Task: estimate the r²SCAN+D3(BJ) result for HfS2 [P-3m1] (on the lattice of HfSe2).
Answer: average nearest-neighbor distance ⟨d_NN⟩ 2.566 Å and ⟨d⟩ from the S site to its 3 NNs 2.566 Å

Task: estimate the DFT-PBEsol result for a nanosheet of NbOTe (on the lattice of NbOSe).
Answer: average nearest-neighbor distance ⟨d_NN⟩ 2.307 Å, thickness between the outermost atoms 3.041 Å and ⟨d⟩ from the Te site to its 4 NNs 2.848 Å

Task: estimate the DFT-PBEsol result for VMnAl2B2 [Amm2] (+2% biaxial strain in the (001) plane, other dimensions held).
Answer: average nearest-neighbor distance ⟨d_NN⟩ 2.055 Å, smallest first-neighbour distance of boron 1.743 Å and maximum distance from B to its first-shell neighbors 1.743 Å

Q: What does DFT-PBEsol give for LaScCO [R3m] (on the lattice of LaLuCO)?
A: The average nearest-neighbor distance ⟨d_NN⟩ is 2.457 Å and the ⟨d⟩ from the Sc site to its 6 NNs is 2.425 Å.

Task: estimate the DFT-PBEsol result for Ba3PbO [Pm-3m] (on the lattice of Sr3PbO).
Answer: average nearest-neighbor distance ⟨d_NN⟩ 2.769 Å and ⟨d⟩ from the Ba site to its 2 NNs 2.557 Å

Q: What does DFT-PBEsol give for CaIn2P2 [P63/mmc] (on the lattice of SrIn2P2)?
A: The average nearest-neighbor distance ⟨d_NN⟩ is 2.713 Å and the ⟨d⟩ from the Ca site to its 6 NNs is 2.986 Å.

Q: What does DFT-PBEsol give for ordered Ge1.5Si1.5N4 [P-6] (+3% biaxial strain in the (0001) plane, other dimensions held)?
A: The average nearest-neighbor distance ⟨d_NN⟩ is 1.798 Å, the smallest first-neighbour distance of silicon is 1.774 Å and the maximum distance from Si to its first-shell neighbors is 1.781 Å.

Task: estimate the DFT-PBEsol result for GaAlNAs [Pmm2] (on the lattice of GaAlNP).
Answer: average nearest-neighbor distance ⟨d_NN⟩ 2.051 Å and ⟨d⟩ from the As site to its 4 NNs 2.332 Å